| Crystal | Symmetry | Case | Theory | Remark | Result |
|---|---|---|---|---|---|
| Ti3Sb | Pm-3n | In substituting for Sb, 1 in 8 | PBEsol | - | N(E) within ~0.4 eV of EF 1.462 states/eV per atom |
| SiTaTe | P4/nmm, no. 129 | neutral Si vacancy, relative to the pure elements, supercell of 24 atoms | HSE06 | doubtful: it includes the strain energy of another functional's geometry | defect formation energy 2.9 eV |